Calculated properties

Q: What does r²SCAN give for a nearest-neighbor N$_\text{i}$–Bi$_\text{Si}$ pair in Si (net magnetization 1 μB (q = +1), 0 μB (q = 0)) (remark: this method missed its lab check)?
A: The (0/+) CTL above the VBM is 0.14 eV and the (0/+) CTL below the CBM is 0.63 eV.

Q: What does r²SCAN give for a free-standing (110) nanofilm (thickness 4.03 nm) of OsAl [No. 221] (conduction along [001] at 300 K, 19 atomic planes thick) (remark: not checked against measurements)?
A: The width-normalized ballistic conductance is 59.8 G₀/nm, the ballistic Landauer conductance per cross-sectional area G/A is 1.15 ×10¹⁵ S/m², the ratio of ballistic conductance per cross-sectional area to that of the bulk is 0.914 and the electrical conductivity normalized to the bulk value for the same constant relaxation time is 0.770.

Task: estimate the harmonic transition-state theory on r2SCAN+rVV10//rev-vdW-DF2 result for the reaction Rh(MeCp)(chd)* → Rh(cyclo[C(CH2)CHCHCHCH])(chd)* + H* on Rh(100) (chd: 1,3-cyclohexadiene) (remark: the same calculation in rev-vdW-DF2 missed its lab check on barriers; an adsorbed state has a lower form, perhaps behind a barrier).
Answer: 200 °C forward rate constant, log10(k/s⁻¹) 10.4, 300 °C forward rate constant, log10(k/s⁻¹) 10.8 and 400 °C forward rate constant, log10(k/s⁻¹) 11.1

Task: estimate the r2SCAN on r2SCAN+rVV10 geometries result for a surface O atom (bonded to 2 Zr, and to B of the adsorbate; level with the adsorbate-free surface's top heavy atom) beside intact adsorbed BCl3 on clean m-ZrO$_2$($\bar{1}$11) (at a coverage of 0.75/nm²).
Answer: ground-state Bader charge of O -1.50 e and Q$_{Bader}$ of O (final state, incl. core-hole charge) -0.90 e

Q: What does LAK on r2SCAN geometries give for an H atom (neighbours Ga at 1.60 Å (which has 4 O), In at 2.31 Å (5 O); nearest O at 2.58 and 2.63 Å) at an O vacancy holding one H (charge +1; as H on metal; the missing O was bonded to 2 In and 2 Ga; nearest metals Ga at 1.9 Å, Ga at 2.4 Å, In at 2.4 Å, In at 2.8 Å and In at 3.4 Å) in amorphous InGaZnO_x (In/Ga/Zn molar ratio 2/3/1) (remark: such values missed their lab check, which had only other elements; a learned potential made the glass)?
A: The ²H quadrupole coupling constant C_Q is 0.069 MHz and the quadrupolar asymmetry parameter η$_Q$ is 0.14.

Task: estimate the r2SCAN+rVV10//rev-vdW-DF2 result for CH3C(CH2)CH3 adsorbed on Si-terminated Mo3Si(110) precovered with 14.8 Si per nm² (1.35 nm² cell) (remark: the same calculation in rev-vdW-DF2 missed its lab check on clean surfaces; the surface itself rearranges; the layer rearranges into a higher form than its reference, and a lower one may exist; an adsorbed state may be short-lived; the layer has a lower arrangement that the search missed).
Answer: ΔE$_{ads}$ (negative for stable adsorption) -1.65 eV

Q: What does r2SCAN+rVV10//rev-vdW-DF2 give for the surface reaction SiH$_2$I$_2$_ad → SiH$_2$I_ad + I_ad on Si-terminated NbSi$_2$(10$\bar{1}$2) in the presence of 16.3 coadsorbed F per nm² (lateral cell area: 1.53 nm²) (remark: the same calculation in rev-vdW-DF2 missed its lab check on clean surfaces' barriers; the layer has a lower arrangement that the search missed; the surface itself rearranges; the layer rearranges into a higher form than its reference, and a lower one may exist; may include a further rebuilding of the surface; only an estimate, as no saddle converged; it binds differently on the clean surface)?
A: The coverage-induced shift of the transition-state energy from its clean-surface value, both relative to the gas phase is 3.59 eV.

Q: What does HSE06 on r2SCAN geometries give for an O atom (bonded to 1 In and 3 Zn at 1.88 to 2.30 Å) in amorphous In-Zn oxide (In:Zn = 1:5) (defect-free, quenched sample 3) (remark: such values missed their lab check; a learned potential made the glass)?
A: The ¹⁷O quadrupole coupling constant (C_Q) is 2.96 MHz.

Q: What does harmonic transition-state theory on RPBE//rev-vdW-DF2 give for the reaction Mo(CH2CHCH2)Cp(CO)2* + H* → Mo(CH2CHCH2)(CO)2* + CpH* on Mo(110) precovered with 11.4 H per nm² (lateral cell area: 1.75 nm²) (remark: an adsorbed state may be short-lived; the barrier may be too high, as the path starts above the reactants' lowest state; only an estimate, as no saddle converged; may be too fast, as any rise to the separated fragments isn't counted)?
A: The log10 of the forward rate constant in site⁻¹ s⁻¹ at 200 °C and unit coverages is -12.2, the log10 of the forward rate constant in site⁻¹ s⁻¹ at 300 °C and unit coverages is -7.5 and the log10 of the forward rate constant in site⁻¹ s⁻¹ at 400 °C and unit coverages is -4.2.

Task: estimate the r2SCAN+rVV10 result for the reaction Si-O + NH3 → Si-NH2 + H-O of one molecule with one Si-O bond in Si$_{44}$O$_{66}$ model of amorphous SiOₓ with x = 1.5 (at one 1.63 Å bond picked for a low transition state, with the attacked Si bonded to 3 O and 1 Si, and the leaving O to 2 Si at an angle of 157° to the bond, in the product) (remark: the glass is a bond-switching model).
Answer: Si(attacked)–O(leaving) distance 2.88 Å, interatomic distance from the attacked Si center to the N of the reacting molecule 1.73 Å, N(molecule)–H(transferred) distance 1.51 Å and distance between the leaving-group oxygen and the transferring hydrogen 1.03 Å

Q: What does r²SCAN give for one impact of a neutral 5 eV O atom on fluorinated monoclinic HfO$_2$($\bar{1}$11) surface with 18.3 F atoms per nm² (impinging normally, impact parameters 1.14 Å (F, 1.0 Å above the top) and 1.30 Å (Hf, 0.5 Å below the top), slab 0 K, at the peak-force instant for the projectile) (remark: not checked against measurements; one trajectory, not a mean)?
A: The potential energy U, with U = 0 for the slab at rest and the projectile infinitely far away is 2.62 eV.

Q: What does G0W0@ωB97X-D3(BJ)//ωB97X-D3(BJ) give for gaseous ZnMe(CH2Ph) (name: (benzyl)(methyl)zinc) (remark: not checked against measurements)?
A: The binding energy of the occupied level numbered 14 from the HOMO, degenerate sets counted once is 16.4 eV, the binding energy of the occupied level numbered 15 from the HOMO, degenerate sets counted once is 16.6 eV, the binding energy of the occupied level numbered 16 from the HOMO, degenerate sets counted once is 16.7 eV, the binding energy of the occupied level numbered 17 from the HOMO, degenerate sets counted once is 16.9 eV, the binding energy of the occupied level numbered 18 from the HOMO, degenerate sets counted once is 18.8 eV and the binding energy of the occupied level numbered 19 from the HOMO, degenerate sets counted once is 19.5 eV.

Task: estimate the r²SCAN result for an O atom (bonded to 4 In; 2.84 Å from the defect) at an O vacancy (charge +2; the missing O was bonded to 4 In; nearest metals In at 2.1 Å, In at 2.3 Å, In at 2.6 Å, In at 2.7 Å and In at 3.3 Å) in amorphous In$_2$O$_3$ (a-In$_2$O$_3$) (remark: such values missed their lab check; a learned potential made the glass).
Answer: ¹⁷O quadrupole coupling constant (C_Q) -2.95 MHz and quadrupolar asymmetry parameter η$_Q$ 0.58

Q: What does binary-encounter-Bethe (BEB) theory on G0W0 levels//ωB97X-D3(BJ) give for gaseous AlH(SH) (name: hydrido(sulfanyl)aluminium) (remark: this method missed its lab check)?
A: The maximum total electron-impact ionization cross section is 8.51 Å².

Q: What does HSE give for interstitial Mo inside the layer in free-standing monolayer MoSi2N4 (remark: the same atoms are lower as another defect; not checked against measurements)?
A: The E$_{form}$ (neutral, bcc Mo reference) is 8.46 eV.

Task: estimate the HSE06-D3(BJ)//r2SCAN+rVV10 result for the reaction Ga(HCOO)* + 2 F* → Ga vacancy + GaF2(HCOO)(g) at a top Ga atom (originally bonded to 5 F) on non-crystalline GaF$_3$ (A = 1.39 nm² per surface cell) (remark: not checked against measurements; one site of one small amorphous model).
Answer: desorption energy (E$_{des}$) of the etch product 2.75 eV